{"formula": "GeSiW", "sg": "I4mm, #107", "case": "Ga_{Ge}, 1-in-9 replacement", "xc": "GGA-PBEsol", "density of states within about 0.4 eV of the Fermi level [states/eV per atom]": 0.213}
{"formula": "AlInO3", "sg": "R3c, #161", "xc": "GGA-PBE", "remark": "doubtful: it includes the strain energy of another functional's geometry", "formation energy [eV/atom]": -2.21}
{"formula": "LiPSe2", "sg": "Cc, #9", "case": "As_{Se} (2-fold site), 1 in every 16, with +2.4% equibiaxial strain parallel to (100) in the ordered crystal's frame", "xc": "PET-OMat-S (machine-learned potential)", "substitution energy [eV]": 0.90}
{"formula": "C40 NbSi2", "sg": "P6422", "measured": "formation enthalpy -138 kJ/mol (298 K)", "xc": "r2SCAN meta-GGA", "remark": "doubtful: it includes the strain energy of another functional's geometry", "formation energy [eV/atom]": -0.53}